Computed values

Crystal; Symmetry; Method; Result; expt.
Sn₇Ba₆S₂₀; C2/c; r2SCAN+rVV10; "volumetric mass density 4.22 g/cm3; energy above the convex hull of competing phases 18 meV atom⁻¹; cohesive energy per atom 4.28 eV/atom"; Sn7Ba6S20 (monoclinic): density = 4.236 g/cm³ (calculated from lattice parameters, X-ray)
Pd₄Ni; I4/m; DFT-r2SCAN; "volumetric mass density 11.25 g/cm3; energy above the convex hull of competing phases 24 meV atom⁻¹; cohesive energy per atom 4.20 eV/atom; electronic density of states at the Fermi level N(EF) 0.93 per eV per atom"; -
α-titanium nitride iodide; -; rev-vdW-DF2; "volumetric mass density 5.01 g/cm3; energy above the convex hull of competing phases 30 meV atom⁻¹"; -
Al₃InCaSi₅O₁₆; P-1; r2SCAN+rVV10; "volumetric mass density 2.94 g/cm3; cohesive energy per atom 6.35 eV/atom"; -
Rh₂LaCa₂O₇; Cmc2₁; r2SCAN+rVV10; "volumetric mass density 5.98 g/cm3; energy above the convex hull of competing phases 25 meV atom⁻¹; cohesive energy per atom 5.72 eV/atom; electronic density of states at the Fermi level N(EF) 0.38 per eV per atom"; -
AlBeLa₃O₇; P6₃; DFT-r2SCAN; "volumetric mass density 5.56 g/cm3; energy above the convex hull of competing phases 61 meV atom⁻¹; cohesive energy per atom 6.73 eV/atom"; -
BiTi8O7; Cmmm; DFT-r2SCAN; "volumetric mass density 5.89 g/cm3; energy above the convex hull of competing phases 29 meV atom⁻¹; cohesive energy per atom 6.18 eV/atom; electronic density of states at the Fermi level N(EF) 0.44 per eV per atom"; -
SnInF₅; P2/c; DFT-r2SCAN; "volumetric mass density 5.04 g/cm3; energy above the convex hull of competing phases -1 meV atom⁻¹; cohesive energy per atom 4.07 eV/atom"; -
Sc₃K₃Po₂Se₄; C2/m; DFT-r2SCAN; "volumetric mass density 4.72 g/cm3; cohesive energy per atom 4.06 eV/atom"; -
Cd₂BaTl₃Cl₃F₆; Cmcm; r2SCAN+rVV10; "volumetric mass density 6.60 g/cm3; energy above the convex hull of competing phases 50 meV atom⁻¹; cohesive energy per atom 3.68 eV/atom"; -
Ce4Sn3; I-43d; r2SCAN+rVV10; "volumetric mass density 6.77 g/cm3; cohesive energy per atom 4.75 eV/atom; electronic density of states at the Fermi level N(EF) 0.06 per eV per atom"; -
IrRe₃; P6₃/mmc; DFT-r2SCAN; "volumetric mass density 21.49 g/cm3; energy above the convex hull of competing phases -62 meV atom⁻¹; cohesive energy per atom 7.68 eV/atom; electronic density of states at the Fermi level N(EF) 0.77 per eV per atom"; -
AlSrNaH₂F₄; P3; r2SCAN+rVV10; "volumetric mass density 3.43 g/cm3; energy above the convex hull of competing phases 35 meV atom⁻¹; cohesive energy per atom 4.37 eV/atom"; -
Zn₂Cu₂ScSr₂K; P-6m2; r2SCAN+rVV10; "volumetric mass density 3.52 g/cm3; energy above the convex hull of competing phases 34 meV atom⁻¹; cohesive energy per atom 2.75 eV/atom; electronic density of states at the Fermi level N(EF) 0.85 per eV per atom"; -
Al₂Mn₅B₂; Cmce; DFT-r2SCAN; "volumetric mass density 5.67 g/cm3; energy above the convex hull of competing phases 108 meV atom⁻¹; cohesive energy per atom 4.22 eV/atom; electronic density of states at the Fermi level N(EF) 0.38 per eV per atom"; -
Ge2SiN4; Fd-3m; DFT-r2SCAN; "volumetric mass density 5.81 g/cm3; energy above the convex hull of competing phases 198 meV atom⁻¹; cohesive energy per atom 4.82 eV/atom"; -